1. AuAg in P-6m2, (11-20) surface, 8.8 Å film: PBE vacuum work function 4.57 eV
2. WMo3S4Te4 in P3m1, phosphorus dopant on a sulfur site (PS) (site 3 of 4), substituted fraction x = 1/16: r2SCAN (remark: doubtful: it includes the strain energy of another functional's geometry) ΔE_sub 1.35 eV